Simulation summary

crystal; space group; method; remark; theoretical density [g/cm³]; measured
Ag5(AsO4)F2; Amm2; DFT-r2SCAN; -; 6.85; -
UCo2; Fd-3m; DFT-r2SCAN; -; 14.5; density = 13.83 g/cm³ (C15)
silicon diselenide; I4/mcm; r²SCAN+rVV10; elastically unstable; 3.42; SiSe2 (Ibam): density = 3.65 g/cm³
AgBSe2; I-42d; DFT-r2SCAN; -; 6.01; -